DFT results

| Crystal | Space group | Case | Method | Remark | Result |
|---|---|---|---|---|---|
| V6IrGa | Pm-3 | - | rVV10 | - | average volume per atom 13.8 A^3/atom |
| Mg4ZnCdO6 | C2/m | - | PBEsol | - | lowest q = 0 optical phonon frequency ν_opt (minus sign if imaginary) 112.2 cm^-1; average ε∞ 3.998; zero-frequency electronic refractive index (directional average) 2.000 |
| Li2HfN2 | P-3m1 | - | PBEsol | without LO-TO splitting | ω_max(Γ) 647 cm^-1 |
| KAgF2 | P63/mmc | - | PBEsol | - | static εr 8.8 |
| CaGa2S2Se2 | Cccm | - | PBEsol | - | S-wave velocity of the polycrystalline material 2.405 km/s; elastic-constant Debye temperature TD 279.9 K |
| In2GaAlP4 | P3m1 | at 8 GPa | GFN1-xTB (tight binding) | - | lowest q = 0 optical phonon frequency ν_opt (minus sign if imaginary) 22.74 cm^-1 |
| LaSb2O4I | P4/mmm | - | MACE-MPA-0 (machine-learned potential) | - | lowest q = 0 optical phonon frequency ν_opt (minus sign if imaginary) 10.12 cm^-1 |
| ZnTiN2 | I-42d | +1.5% biaxial strain in the (001) plane | HSE06 | - | calculated bandgap 2.84 eV |
| LaPtSb | P63/mmc | - | SevenNet-0 (machine-learned potential) | - | formation energy -1.19 eV per atom |
| Hg2Mg2Se3Te | P-4m2 | -0.8% biaxial strain in the (100) plane | r²SCAN | - | average volume per atom 29.0 A^3/atom |
| Cs2AlF5 | P4/mmm | - | HSE06 | - | formation energy -3.36 eV per atom |
| Rb3AgTe | P63/m | - | rev-vdW-DF2 | doubtful | average DOS within approximately ±0.2 eV of the Fermi level 0.419 states/eV per atom |